Computed values

rev-vdW-DF2 run on gaseous Ir(C5Me5)(cod), from the crystal with space group P21/c, 4 formula units per primitive cell, hypothetical packing copied from the Co analogue finished: lowest harmonic wavenumber = 12 cm-1
rev-vdW-DF2 run on gaseous Ga(hfac)3, from the crystal with space group P21/c, 4 formula units per primitive cell, hypothetical packing copied from the Cr analogue finished: lowest harmonic wavenumber = 7 cm-1